First-principles data

At the HSE06 on r2SCAN geometries level, a Zn atom (bonded to 5 O; 2.92 Å from the defect) at interstitial H (charge -1; as a hydroxyl; nearest metals Zn at 2.4 Å, Zn at 2.9 Å, In at 2.9 Å, Zn at 2.9 Å and In at 3.0 Å) in amorphous In-Zn oxide (In:Zn = 1:3) (remark: such values missed their lab check; a learned potential made the glass; it may ionize in a larger cell; metals trap two of the electrons, and in HSE06 such forms are almost never as stable as charge +1; includes a lasting rearrangement of the glass) shows a ⁶⁷Zn quadrupolar coupling constant C_Q of 20.5 MHz.
According to HSE06 on r2SCAN geometries, a Zn atom (bonded to 4 O; 2.40 Å from the defect) at interstitial H (charge +1; as a hydroxyl; nearest metals Zn at 2.3 Å, Zn at 2.4 Å, Ga at 2.5 Å, Zn at 2.8 Å and Zn at 3.0 Å) in non-crystalline Ga-Zn oxide of metal composition Ga:Zn = 1:2 (remark: such values missed their lab check; a learned potential made the glass; the sign means little, as η is near 1) has a ⁶⁷Zn quadrupolar coupling constant C_Q of -14.5 MHz.
According to r²SCAN, a Zn atom (bonded to 4 O at 1.94 to 2.00 Å) in amorphous In-Zn oxide (In:Zn = 1:2) (defect-free, quenched sample 3) (remark: such values missed their lab check; a learned potential made the glass) has a ⁶⁷Zn quadrupolar coupling constant C_Q of -6.0 MHz and an asymmetry parameter η of the electric field gradient tensor of 0.21.
According to LAK on r2SCAN geometries, a Zn atom (bonded to 4 O; 3.86 Å from the defect) at interstitial H (charge -1; as H on metal; nearest metals Zn at 1.7 Å, Zn at 1.7 Å, Ga at 2.5 Å, Ga at 3.1 Å and Ga at 3.3 Å) in non-crystalline Ga-Zn oxide of metal composition Ga:Zn = 2:1 (remark: such values missed their lab check; a learned potential made the glass; usually not the lowest form at this charge; includes a lasting rearrangement of the glass; the sign means little, as η is near 1) has a ⁶⁷Zn quadrupolar coupling constant C_Q of -10.5 MHz.
At the r²SCAN level, a Zn atom (bonded to 5 O; 3.89 Å from the defect) at an O vacancy (charge 0; the missing O was bonded to 1 In, 1 Ga and 1 Zn; nearest metals Zn at 2.1 Å, In at 2.3 Å, Ga at 2.5 Å, Ga at 2.6 Å and Zn at 3.2 Å) in amorphous indium gallium zinc oxide with an atomic ratio of In:Ga:Zn = 3:2:1 (remark: such values missed their lab check; a learned potential made the glass) shows a ⁶⁷Zn quadrupolar coupling constant C_Q of -18.6 MHz and an asymmetry parameter η of the electric field gradient tensor of 0.80.
At the r²SCAN level, a Zn atom (bonded to 4 O; to 5 O without the defect; 3.05 Å from the defect) at interstitial H (charge +1; as a hydroxyl; nearest metals Zn at 2.2 Å, Zn at 2.4 Å, Zn at 2.6 Å, Zn at 2.7 Å and In at 2.8 Å) in non-crystalline In-Zn oxide of metal composition In:Zn = 1:5 (remark: such values missed their lab check; a learned potential made the glass; the sign means little, as η is near 1) shows a ⁶⁷Zn quadrupolar coupling constant C_Q of -16.6 MHz and an asymmetry parameter η of the electric field gradient tensor of 0.90.
According to LAK on r2SCAN geometries, a Zn atom (bonded to 4 O; to 3 O without the defect; 2.59 Å from the defect) at an O vacancy holding two H (charge +2; as one H on metal and a hydroxyl; the missing O was bonded to 1 In, 1 Ga and 2 Zn; nearest metals Ga at 1.9 Å, Zn at 2.0 Å, In at 2.6 Å, Ga at 3.3 Å and Zn at 3.5 Å) in amorphous In-Ga-Zn oxide (In:Ga:Zn = 1:1:4) (remark: such values missed their lab check; a learned potential made the glass; the structure isn't a minimum in HSE06) has a ⁶⁷Zn quadrupolar coupling constant C_Q of -27.2 MHz.
At the LAK on r2SCAN geometries level, a Zn atom (bonded to 5 O; to 4 O without the defect; 3.96 Å from the defect) at an O vacancy holding two H (charge 0; as two H on metals; the missing O was bonded to 2 Ga and 1 Zn; nearest metals Ga at 1.8 Å, Ga at 2.1 Å, Zn at 2.1 Å, Ga at 3.5 Å and Zn at 3.7 Å) in non-crystalline Ga-Zn oxide of metal composition Ga:Zn = 1:1 (remark: such values missed their lab check; a learned potential made the glass) shows a ⁶⁷Zn quadrupolar coupling constant C_Q of 21.0 MHz.
According to r²SCAN, a Zn atom (bonded to 4 O; 3.03 Å from the defect) at an O vacancy holding two H (charge +2; as one H on metal and a hydroxyl; the missing O was bonded to 3 Ga; nearest metals Ga at 1.9 Å, Ga at 2.0 Å, Ga at 2.1 Å, Zn at 3.0 Å and Ga at 3.1 Å) in non-crystalline Ga-Zn oxide of metal composition Ga:Zn = 5:1 (remark: such values missed their lab check; a learned potential made the glass) has a ⁶⁷Zn quadrupolar coupling constant C_Q of -11.4 MHz and an asymmetry parameter η of the electric field gradient tensor of 0.80.
At the LAK on r2SCAN geometries level, a Zn atom (bonded to 4 O and 1 H; to 4 O without the defect; 2.05 Å from the defect) at interstitial H (charge -1; as H on metal; nearest metals Zn at 1.7 Å, Ga at 2.0 Å, Zn at 2.0 Å, Ga at 3.1 Å and Zn at 3.2 Å) in amorphous indium gallium zinc oxide with an atomic ratio of In:Ga:Zn = 2:1:2 (remark: such values missed their lab check; a learned potential made the glass; usually not the lowest form at this charge) shows a ⁶⁷Zn quadrupolar coupling constant C_Q of 19.3 MHz.
According to LAK on r2SCAN geometries, a Zn atom (bonded to 3 O; to 4 O without the defect; 2.57 Å from the defect) at an O vacancy (charge +2; the missing O was bonded to 1 Ga and 3 Zn; nearest metals Zn at 2.2 Å, Ga at 2.2 Å, Zn at 2.2 Å, Zn at 2.6 Å and Ga at 3.2 Å) in amorphous indium gallium zinc oxide with an atomic ratio of In:Ga:Zn = 2:1:3 (remark: such values missed their lab check; a learned potential made the glass; includes a lasting rearrangement of the glass) has a ⁶⁷Zn quadrupolar coupling constant C_Q of 55.5 MHz.
At the HSE06 on r2SCAN geometries level, a Zn atom (bonded to 4 O; 3.81 Å from the defect) at an O vacancy holding two H (charge 0; as two H on metals; the missing O was bonded to 4 Zn; nearest metals Zn at 2.0 Å, Zn at 2.1 Å, Zn at 2.4 Å, Zn at 2.8 Å and Zn at 2.9 Å) in amorphous Ga-Zn oxide (Ga:Zn = 1:5) (remark: such values missed their lab check; a learned potential made the glass; includes a lasting rearrangement of the glass) shows a ⁶⁷Zn quadrupolar coupling constant C_Q of 20.4 MHz.
According to HSE06 on r2SCAN geometries, a Zn atom (bonded to 4 O; 2.95 Å from the defect) at an O vacancy holding two H (charge 0; as two H on metals; the missing O was bonded to 3 In and 1 Zn; nearest metals Zn at 2.3 Å, In at 2.3 Å, In at 2.4 Å, In at 2.5 Å and In at 3.0 Å) in amorphous indium gallium zinc oxide with an atomic ratio of In:Ga:Zn = 1:3:6 (remark: such values missed their lab check; a learned potential made the glass) has a ⁶⁷Zn quadrupolar coupling constant C_Q of 23.6 MHz.
According to LAK on r2SCAN geometries, a Zn atom (bonded to 4 O; 3.29 Å from the defect) (the higher in coupling of 2 such) at an O vacancy with one H 2.0 Å away (charge -1; as H on metal; the missing O was bonded to 1 In and 3 Zn; the metals nearest to the vacant site are In at 1.6 Å, Zn at 1.9 Å, Zn at 2.1 Å, Zn at 2.6 Å and Zn at 3.3 Å) in non-crystalline In-Zn oxide of metal composition In:Zn = 1:1 (remark: such values missed their lab check; a learned potential made the glass; it may ionize in a larger cell; metals trap two of the electrons, and in HSE06 such forms are almost never as stable as charge +1) has a ⁶⁷Zn quadrupolar coupling constant C_Q of 34.7 MHz.
According to r²SCAN, a Zn atom (bonded to 4 O; 2.92 Å from the defect) at an O vacancy with one H 3.9 Å away (charge -1; as H on metal; the missing O was bonded to 2 Ga and 1 Zn; the metals nearest to the vacant site are Ga at 1.3 Å, Ga at 2.1 Å, In at 2.1 Å, Ga at 3.3 Å and Ga at 3.4 Å) in amorphous indium gallium zinc oxide with an atomic ratio of In:Ga:Zn = 1:2:1 (remark: such values missed their lab check; a learned potential made the glass; metals trap two of the electrons, and in HSE06 such forms are almost never as stable as charge +1) has a ⁶⁷Zn quadrupolar coupling constant C_Q of -23.9 MHz and an asymmetry parameter η of the electric field gradient tensor of 0.64.
At the LAK on r2SCAN geometries level, a Zn atom (neighbours O at 1.95, 2.03 and 2.06 Å; H at 1.67 Å; nearest metal In at 3.01 Å; 1.67 Å from the defect) at an O vacancy holding two H (charge +2; as one H on metal and a hydroxyl; the missing O was bonded to 2 In and 1 Zn; nearest metals Zn at 1.8 Å, In at 2.2 Å, In at 2.5 Å, In at 3.4 Å and In at 3.4 Å) in non-crystalline In-Zn oxide of metal composition In:Zn = 5:1 (remark: such values missed their lab check; a learned potential made the glass) shows a ⁶⁷Zn quadrupolar coupling constant C_Q of 17.7 MHz and an asymmetry parameter η of the electric field gradient tensor of 0.40.
At the HSE06 on r2SCAN geometries level, a Zn atom (bonded to 4 O; 3.94 Å from the defect) at an O vacancy (charge +2; the missing O was bonded to 1 In and 3 Zn; nearest metals Zn at 2.2 Å, In at 2.3 Å, Zn at 2.3 Å, Zn at 2.9 Å and Zn at 3.7 Å) in amorphous indium gallium zinc oxide with an atomic ratio of In:Ga:Zn = 5:1:6 (remark: such values missed their lab check; a learned potential made the glass; includes a lasting rearrangement of the glass) shows a ⁶⁷Zn quadrupolar coupling constant C_Q of -20.7 MHz.
At the LAK on r2SCAN geometries level, a Zn atom (bonded to 4 O; 3.85 Å from the defect) at an O vacancy (charge 0; the missing O was bonded to 2 In and 2 Zn; nearest metals Zn at 1.6 Å, Zn at 1.8 Å, In at 1.8 Å, In at 2.5 Å and Zn at 3.7 Å) in amorphous indium gallium zinc oxide with an atomic ratio of In:Ga:Zn = 3:1:1 (remark: such values missed their lab check; a learned potential made the glass; the sign means little, as η is near 1) shows a ⁶⁷Zn quadrupolar coupling constant C_Q of 21.4 MHz.
According to HSE06 on r2SCAN geometries, a Zn atom (bonded to 5 O at 2.02 to 2.17 Å) in amorphous indium gallium zinc oxide with an atomic ratio of In:Ga:Zn = 5:1:3 (quenched structure 6, no defects) (remark: such values missed their lab check; a learned potential made the glass) has a ⁶⁷Zn quadrupolar coupling constant C_Q of 15.2 MHz.
According to r²SCAN, a Zn atom (bonded to 4 O at 1.93 to 1.99 Å) in amorphous indium gallium zinc oxide with an atomic ratio of In:Ga:Zn = 4:1:1 (quenched structure 7, no defects) (remark: such values missed their lab check; a learned potential made the glass; the sign means little, as η is near 1) has a ⁶⁷Zn quadrupolar coupling constant C_Q of -15.2 MHz and an asymmetry parameter η of the electric field gradient tensor of 0.93.
At the r²SCAN level, a Zn atom (bonded to 4 O at 1.92 to 1.98 Å) in non-crystalline In-Zn oxide of metal composition In:Zn = 2:1 (quenched structure 6, no defects) (remark: such values missed their lab check; a learned potential made the glass) shows a ⁶⁷Zn quadrupolar coupling constant C_Q of -12.8 MHz and an asymmetry parameter η of the electric field gradient tensor of 0.76.
At the HSE06 on r2SCAN geometries level, a Zn atom (bonded to 5 O at 1.96 to 2.49 Å) in amorphous indium gallium zinc oxide with an atomic ratio of In:Ga:Zn = 1:4:1 (quenched structure 3, no defects) (remark: such values missed their lab check; a learned potential made the glass) shows a ⁶⁷Zn quadrupolar coupling constant C_Q of 18.3 MHz.
According to r²SCAN, a Zn atom (bonded to 4 O; 2.38 Å from the defect) at interstitial H (charge +1; as a hydroxyl; nearest metals Zn at 2.4 Å, Zn at 2.4 Å, Zn at 2.7 Å, In at 2.8 Å and Ga at 2.9 Å) in amorphous InGaZnO4 of low density (5.24 g/cm³) (remark: such values missed their lab check; a learned potential made the glass; includes a lasting rearrangement of the glass) has a ⁶⁷Zn quadrupolar coupling constant C_Q of 19.3 MHz and an asymmetry parameter η of the electric field gradient tensor of 0.45.
At the LAK on r2SCAN geometries level, a Zn atom (neighbours O at 1.87, 1.92, 1.97 and 2.30 Å; nearest metal Ga at 2.87 Å; 2.61 Å from the defect) at an O vacancy (charge +2; the missing O was bonded to 2 Ga and 1 Zn; nearest metals Ga at 1.9 Å, Zn at 2.6 Å, Ga at 2.6 Å, Ga at 3.3 Å and Zn at 3.4 Å) in amorphous indium gallium zinc oxide with an atomic ratio of In:Ga:Zn = 1:3:2 (remark: such values missed their lab check; a learned potential made the glass) shows a ⁶⁷Zn quadrupolar coupling constant C_Q of 33.9 MHz and an asymmetry parameter η of the electric field gradient tensor of 0.58.